First-principles data

| Formula | Symmetry | Case | Functional | Remark | Result |
|---|---|---|---|---|---|
| triclinic AuBaF5 | P-1 | - | WC | - | theoretical band gap 1.71 eV |
| tetragonal TaYSbO | P4/nmm | - | SevenNet-l3i5 (machine-learned potential) | - | formation energy -1.44 eV/atom |
| NbPt2 | Immm | +1% uniaxial strain along [010] | CHGNet 0.3.0 (machine-learned potential) | doubtful: it relaxed to a cell whose proportions differ from the given one's by over 8%; without LO-TO splitting | highest zone-center phonon frequency 115 cm-1 |
| V5Pt | Cmmm | - | HSE06 | doubtful: it includes the strain energy of another functional's geometry | formation energy -0.33 eV/atom |